At the TASK level, C on Ga's site with added H near the interface of Si3N4 on the polar faces of GaN (0.5 Å inside GaN from interface 1, Si3N4/GaN on the (0001) Ga face) (remark: one site in one model; a metastable level in HSE06; includes a wider rearrangement of the stack; the same calculation in HSE06 missed its lab check) shows a (+2/+1) charge transition level above the VBM of GaN of 1.70 eV and a (+1/0) charge transition level above the VBM of GaN of 1.69 eV.
At the PBE0-D3(BJ)//ωB97X-D3(BJ) level, the gas-phase dissociative ionization e⁻ + Pt(C2Me2)(CO)2 → Pt(C2Me2)(CO)⁺ + CO + 2 e⁻ (C2Me2: 2-butyne) (remark: not checked against measurements) shows an E_th (thermochemical, 0 K) of 9.49 eV.
At the r²SCAN level, gallium replacing phosphorus (Ga(P)) in zinc blende InP (charge +4, atom: Ga with 3 P at 2.70 Å and 6 In at 3.07 to 3.41 Å, part of the defect) shows a QTAIM atomic charge of Ga in the ground state of 0.33 e.
At the TASK level, O-vacancy defect near the interface of an amorphous ZrO2 film on amorphous SiO2 (at a depth of 4.7 Å in amorphous ZrO2 from interface 2, 2-fold coordinated by Zr) (remark: one site in one model; a metastable level in HSE06; the glass itself may hold the carrier; includes a wider rearrangement of the stack; not converged with the cell's size; an unsure charge correction; a lower structure may be missing; the same calculation in HSE06 missed its lab check) shows a thermodynamic charge-state transition energy (+2/+1) measured from the valence band top of amorphous ZrO2 of 4.28 eV.
At the ωB97M-V//ωB97X-D3(BJ) level, the gas-phase protolysis Pt(CH3)3Cp + CH3OH → Pt(CH3O)(CH3)3 + CpH (remark: this method missed its lab check on transition metals' reaction enthalpies) shows a reaction enthalpy ΔH_r (298 K) of 148.5 kJ mol⁻¹, a molar Gibbs energy change on reaction at 100 °C and a pressure of 1 bar of 143.3 kJ mol⁻¹, a molar Gibbs energy change on reaction at 200 °C and a pressure of 1 bar of 142.0 kJ mol⁻¹, a molar Gibbs energy change on reaction at 300 °C and a pressure of 1 bar of 140.9 kJ mol⁻¹ and a molar Gibbs energy change on reaction at 400 °C and a pressure of 1 bar of 139.7 kJ mol⁻¹.
According to PBE0-D3(BJ)//ωB97X-D3(BJ), the gas-phase protolysis Si(CH3)4 + CH3CH2OH → Si(CH3)3(OCH2CH3) + CH4 (remark: the same calculation in ωB97M-V missed its lab check on activation energies) has a H(TS) − H(separated reactants) at 298 K on the singlet (S = 0) surface of 181.6 kJ mol⁻¹.
According to G0W0@ωB97X-D3(BJ)//ωB97X-D3(BJ), gaseous Hf(vinyl)Cl3 (name: trichloro(vinyl)hafnium) (remark: not checked against measurements) has a binding energy of occupied level 7 counted down from the HOMO, degenerate levels counted once of 13.9 eV, a binding energy of occupied level 8 counted down from the HOMO, degenerate levels counted once of 14.5 eV, a binding energy of occupied level 9 counted down from the HOMO, degenerate levels counted once of 16.1 eV, a binding energy of occupied level 10 counted down from the HOMO, degenerate levels counted once of 19.2 eV, a binding energy of occupied level 11 counted down from the HOMO, degenerate levels counted once of 24.5 eV and a binding energy of occupied level 12 counted down from the HOMO, degenerate levels counted once of 24.8 eV.
At the HSE06 on r2SCAN geometries level, a Ga atom (bonded to 4 O; 3.47 Å from the defect) at an O vacancy holding one H (charge -1; as H on metal; the missing O was bonded to 2 Ga and 1 Zn; nearest metals Ga at 1.2 Å, Ga at 1.7 Å, Zn at 2.7 Å, Ga at 3.5 Å and Zn at 3.6 Å) in non-crystalline Ga-Zn oxide of metal composition Ga:Zn = 1:1 (remark: such values missed their lab check; a learned potential made the glass; metals trap two of the electrons) shows a ⁷¹Ga quadrupolar coupling constant C_Q of -19.9 MHz.
According to r²SCAN, interstitial H in amorphous In-Mg-O with an In/Mg atomic ratio of 5/1 (145-atom supercell, sample 6) (remark: a learned potential made the glass; not checked against measurements; the RPA puts such levels lower in energy) has an E_CBM − ε(+1/-1) for the lowest-energy site at each q (hydride only at q = -1) of -1.55 eV.
According to r2SCAN+rVV10, a single Ge adatom on monolayer 1T-PtSe2 (remark: this method missed its lab check on barriers; the program warned about an electronic state) has a lowest hopping diffusion barrier of 0.699 eV.
According to harmonic transition-state theory on optB88-vdW//rev-vdW-DF2, MoBr4* → MoBr3* + Br* on the Si-terminated tetragonal MoSi2(112) surface with 4.0 N(CH3)2/nm² preadsorbed (surface cell area 1.24 nm²) (remark: the same calculation in rev-vdW-DF2 missed its lab check on clean surfaces' barriers; the surface itself rearranges; the layer rearranges into a higher form than its reference, and a lower one may exist; the path may rise further; only an estimate, as no saddle converged; may be too fast, as any rise to the separated fragments isn't counted) has a log10 of the reactive sticking probability at 300 °C, assuming no blocking by the layer of -11.9.
At the HSE06 level, a vacancy–germanium defect pair (V(N)–Ge(Si)) in β-Si3N4 (P63/m) (ground-state configuration in each charge state) (remark: not checked against measurements) shows a relaxation volume at charge -1, Fermi level at the top of the valence band of 0.7 Å³, a relaxation volume for q = -1, E_F at the CBM of -1.5 Å³, a strain derivative of the defect formation energy, dE_f/dε, for biaxial tension in the (001) plane, q = -1, E_F at the VBM of 172 meV/%, a minimum ∂E_form/∂ε over orientations, uniaxial tension along [100] with lateral relaxation, charge state -1, Fermi level at E_v of 0 meV/% and a maximum strain derivative of the defect formation energy over orientations, uniaxial tension along [100], charge state -1, Fermi level at the VBM of 104 meV/%.
According to DD-RSH-CAM, bismuth replacing zinc (Bi(Zn)) in MgZn7Se8 (F-43m) (chemically ordered alloy, 4b site, 4 Se neighbors, mean bond length 2.47 Å) (remark: a lower state may be missing) has a full width at half maximum of the emission band at room temperature for hole capture at charge 0 of 0.44 eV.
At the harmonic transition-state theory on optB88-vdW//rev-vdW-DF2 level, SiHCl3* → SiCl3* + H* on the Si-terminated tetragonal WSi2(112) surface with 9.6 CO/nm² preadsorbed (surface cell area 1.24 nm²) (remark: the same calculation in rev-vdW-DF2 missed its lab check on clean surfaces' barriers; the layer has a lower arrangement that the search missed; the barrier may be far too high, as the path may not begin at the reactant's lowest pose; the saddle has no imaginary mode on a rigid slab; a structure isn't fully relaxed; the surface itself rearranges; counts from the reactant's rearranged layer; the top may be too high, as its layer is in a higher form than the reactant's; the search may have missed a lower arrangement of the layer; may include a further rebuilding of the surface; the layer is metastable; the saddle is mainly another motion than the bond's breaking; may be too fast, as any rise to the separated fragments isn't counted) shows a log10 of the reactive sticking probability at 300 °C, assuming no blocking by the layer of -13.6.
At the rev-vdW-DF2 level, the reaction Co(tmeda)Cl2* → Co(CH3N(CH2)CH2CH2N(CH3)CH3)Cl2* + H* on Co/Si-terminated CoSi(100) precovered with 6.4 Cl per nm² (1.56 nm² cell, tmeda: tetramethylethylenediamine) (remark: this method missed its lab check on clean surfaces' barriers; the barrier may be too low, as DFT didn't follow the whole path; any barrier to entering the layer is left out) shows an E_TS − E(gas-phase reactant) of 0.04 eV.
At the r2SCAN+rVV10 level, an O atom (in CH3O; bonded to C, and to 2 Y of the surface) of reacted MeOH (split into CH3O (on Y) and H (on O)) on bixbyite Y2O3 exposing an adsorbate-free (111) plane (coverage 0.52 × 10¹⁴ cm⁻²) (remark: other products may be lower) shows an O–C bond length of 1.40 Å, a shortest O–Y bond length to the surface of 2.39 Å, a d_max(O–Y) to the surface of 2.41 Å and a z − z(top heavy atom of the adsorbate-free surface) of 0.4 Å.
According to RPBE on r2SCAN+rVV10 geometries, a shorted capacitor of polar (Pca21) Hf0.5Zr0.5O2 (001) between RuAl(110) electrodes (8 cation planes thick, ordered alloy, CsCl-type RuAl strained to fit the film, abrupt single-domain model, polarization counted from cubic fluorite, with 1/2 F added for each outermost cation at its top interface, polarized toward the top interface) (remark: not checked against measurements) has a shift in the top-electrode electron injection barrier, referenced to the stoichiometric interface of 0.45 eV.
At the r2SCAN on HSE06 geometries level, B on Si's site next to Te on Si's site in diamond cubic Si (Fd-3m) (charge 0, spin 1/2, about Cs symmetry, nucleus: Si with 4 Si at 2.36 Å, 4.5 Å from the atom with the most spin) (remark: the cell is far too small for this state; sensitive to the k-mesh) shows an integrated spin magnetization in the atom's Voronoi volume of 0.002 electrons.
According to DD-PBE0 on HSE06 geometries, a vacancy–sodium defect pair (V(Mg)–Na(Mg)) in rock salt MgO (charge +1, spin 2, about C2v symmetry, nucleus: O with 6 Mg at 2.07 to 2.14 Å, 5.01 Å from the atom with the most spin, mean of 4 alike) has an a_iso(¹⁷O) of -0.65 MHz, a ¹⁷O anisotropic HFCC A_aniso (A∥ = A_iso + 2A_aniso) of -1.20 MHz, a ¹⁷O C_Q of -0.69 MHz and an integrated spin magnetization in the atom's Voronoi volume of 0.025 electrons.
According to HSE06, Sc on Si's site in 3C-SiC (F-43m) (3C polytype, charge 0, spin 1/2, about C3v symmetry, nucleus: Si with 4 C at 1.88 to 1.89 Å, 3.57 Å from the atom with the most spin, mean of 3 alike) (remark: the isotropic part lacks core polarization) has an eigenvalue of A(²⁹Si) closest to zero of 0.50 MHz, a ²⁹Si principal hyperfine coupling constant (intermediate in magnitude) of 1.05 MHz and a silicon-29 hyperfine interaction along the principal axis of strongest coupling of 1.19 MHz.
At the PBEsol on HSE06 geometries level, Ni on Al's site in alpha-Al2O3 (R-3c) (charge 0, spin 1/2, about C1 symmetry) shows a total spin population on the Al atoms of 0.01 electrons, a total spin population on the Ni atoms of 0.73 electrons and a total spin population on the O atoms of 0.27 electrons.
According to RPBE//rev-vdW-DF2, the reaction Al(acac)I* → AlI* + acac* on Al/Cu-terminated θ-CuAl2(101) (acac: acetylacetonate) (remark: this method puts whole depositions too far uphill) has a reaction energy E_rxn, non-interacting separate adsorbates of 0.06 eV.
At the r2SCAN ΔSCF on r2SCAN+rVV10 geometries level, a C atom (in C5H7O2; bonded to H and 2 C) of reacted acetylacetone (enol) (split into C5H7O2 (on Zn) and H (on O)) on wurtzite ZnO(10-10) face after fluorination to 11.9 F atoms per nm² (coverage 0.75 × 10¹⁴ cm⁻²) (remark: not checked against measurements; the surface is metastable, as it has a lower form; other products may be lower) shows a C 1s binding energy shift relative to C bonded to H and 2 C in gas-phase acetylacetone of 0.30 eV, an initial-state part of the C 1s shift (relative to C bonded to H and 2 C in gaseous Hacac) of 1.54 eV and a final-state (screening) part of the C 1s shift (relative to C bonded to H and 2 C in gaseous Hacac) of -1.24 eV.
At the TASK on r2SCAN geometries level, In2O3:S (Ia-3, [S] = 9.5×10²⁰ cm⁻³, 2.08% of O sites) (periodically repeated neutral dopants, lattice constants fixed at the undoped r2SCAN values, no SOC) (remark: not checked against measurements) shows an electron–dopant scattering potential (rms matrix element × cell volume) for states 0.62 Å⁻¹ apart and 1.21 eV from the band edge of 33 eV Å³.